DFT results

[DFT (r2SCAN)] tetragonal silver zinc phosphate (AgZnPO₄) (I-4, #82), (100) surface plane, 10.2 Å thick layer: electron affinity (EA) = 4.63 eV
[HISS+SOC] monoclinic As1 I1 Te1 (P2₁/m, #11), 2D slab, layer count 3: electron affinity (EA) = 4.44 eV
[rVV10] monoclinic ordered Hf₀.₄Zr₀.₄Ti₀.₂Se₂ (Cm, #8), 2D slab, layer count 2: electron affinity (EA) = 5.42 eV
[r2SCAN+SOC] monoclinic Br1 Na1 O2 (P2₁/c, #14), (010) surface plane, 5.7 Å thick layer: electron affinity (EA) = 2.06 eV
[HISS] monoclinic ordered NaCl₀.₈Br₀.₂ (C2/m, #12), (110) surface plane, 3.8 Å thick layer: electron affinity (EA) = 1.99 eV
[r2SCAN+D3(BJ)-ATM] AgCd2AlSe4 (I-42m), (100) surface, 9.0 Å film: electron affinity (EA) = 4.67 eV
[MGGAC] rhombohedral Ac1 Na1 Po2 (R-3m, #166), (11-20) surface plane, 9.6 Å thick layer: electron affinity (EA) = 2.61 eV
[r2SCAN+rVV10+SOC] monoclinic ordered GeS₀.₂₅Se₀.₅Te₀.₂₅ (Pm, #6), 2D slab, layer count 2 (remark: doubtful): electron affinity (EA) = 3.54 eV
[hybrid DFT (HSE06)] monoclinic ordered Mg₀.₅Cd₀.₅S₀.₅Se₀.₅ (Pm, #6), (010) surface plane, 18.7 Å thick layer: electron affinity (EA) = 3.78 eV
[DFT (LDA)] monoclinic La4 N2 O3 (C2/m, #12), (010) surface plane, 3.7 Å thick layer: electron affinity (EA) = 1.78 eV
[rev-vdW-DF2] monoclinic ordered Ga₀.₆Al₀.₄Sb (C2, #5), (100) surface plane, 9.7 Å thick layer: electron affinity (EA) = 4.32 eV
[DFT (r2SCAN)] Mo2SeS3, sheet (remark: doubtful): electron affinity (EA) = 4.50 eV
[hybrid DFT (HSE06)] orthorhombic K2 Pd3 Te4 (Fmmm, #69), (001) surface plane, 13.5 Å thick layer: electron affinity (EA) = 2.94 eV
[DFT (r2SCAN)] trigonal ordered In₀.₅Ga₀.₅P₀.₅Sb₀.₅ (P3m1, #156), (11-20) surface plane, 4.2 Å thick layer: electron affinity (EA) = 3.84 eV
[hybrid DFT (HSE06)] rhombohedral ordered In₀.₂₅Al₀.₇₅P₀.₅Sb₀.₅ (R3m, #160), (11-20) surface plane, 4.2 Å thick layer: electron affinity (EA) = 3.49 eV
[DFT (LDA)] monoclinic potassium tetrafluoropalladate(II) (K₂PdF₄) (C2/m, #12), (110) surface plane, 5.0 Å thick layer: electron affinity (EA) = 2.60 eV